First-principles data

compound  symmetry  case  theory  remark  result  measured
(001) C54 titanium disilicide surface  Fddd, orthorhombic  t_film = 8.5 Å  DFT (PBE)  -  work function 3.71 eV  TiSi2 (Fddd): work function 4 eV (approximate mid-value of reported values)
Pt2Sn2Se7S  -  2D sheet  rev-vdW-DF2  doubtful  ionization potential 5.76 eV  -
cubic aluminium nitride (AlN)  Fm-3m, cubic  S substitutional on N, 1 out of 27  DFT (PBE)  doubtful  net spin moment of the cell 0.333 μB; largest spin moment on one atom 0.015 μB  -
SnSiGe2  I-42d  As substituting for Ge, 1 in 16  DFT-LDA  doubtful  substitution energy 0.42 eV  -
(001) orthorhombic ZnMg4O5 surface  Immm, orthorhombic  t_film = 7.4 Å  DFT (PBE)  -  computed smallest direct gap 1.707 eV  -
orthorhombic hafnium dioxide (HfO2)  Pca21, orthorhombic  Ti substitutional on Hf, 1 out of 8  HSEsol  -  computed widest gap near the Fermi level 4.703 eV; computed gap between filled and empty levels 4.703 eV  HfO2 (phase not stated): band gap 6.0 eV (gate oxide)
cubic GeC7  P-43m, cubic  -  WC  doubtful: it includes the strain energy of another functional's geometry  energy of formation 0.71 eV per atom  -
(11-20) trigonal AlGaN2 surface  P3m1, trigonal  t_film = 4.8 Å  HSE06@PBE  -  computed smallest direct gap 2.725 eV  -
monoclinic In5AlPAs5  Pm, monoclinic  -  PET-MAD-S 1.6 (machine-learned potential)  -  energy of formation -0.41 eV per atom  -
rhombohedral Sn2TiSe6  R-3, rhombohedral  neutral Sn antisite on the Se site, 36-atom supercell  PBE+D3(BJ)  -  mean outward shift of the defect site's first shell of neighbours 0.273 Å; largest shift of a host atom 0.393 Å  -
(11-20) trigonal Hg2SeTe surface  P3m1, trigonal  t_film = 4.5 Å  PBE+D3(BJ)  -  ionization potential 5.20 eV  -
GeSi2  Cm  -  r2SCAN meta-GGA  -  computed widest gap near the Fermi level 0.617 eV; computed gap between filled and empty levels 0.617 eV  -
triclinic Sn3ZrSe3S5  P1, triclinic  -  PBE+D3(BJ)  -  computed band gap 0.40 eV  -
monoclinic CuLiO2  C2/m, monoclinic  -  SevenNet-l3i5 (machine-learned potential)  -  bulk modulus 88 GPa  -
monoclinic Mg2SiGeO6  Cm, monoclinic  -  DFT (PBEsol)  -  energy of formation -2.43 eV per atom  -
khatyrkite (CuAl2)  -  (101) face, t_film = 9.5 Å  WC  -  work function 4.57 eV  -